Calculated properties

r2SCAN gives a N_i center in trinickel aluminide (Pm-3m, #221) (in 1 bar NH3 + 1 bar H2, provided no compound precipitates) (remark: not checked against measurements; run without spin, though r2SCAN would give the crystal moments; beyond the dilute limit, so only a formal value) a base-10 logarithm of the solid solubility of nitrogen at 800 °C in atoms per matrix atom of -1.3.